Calculated properties

monoclinic Cu2HgSnSeS3(11-1) surface (Cm, #8), outermost layer Hg, subsurface S by r2SCAN -> WF 5.55 eV
rhombohedral ScRh3Si7(10-11) surface (R-3c, #167), outermost layer Si, subsurface Si, RhSi and Si by r2SCAN -> WF 4.59 eV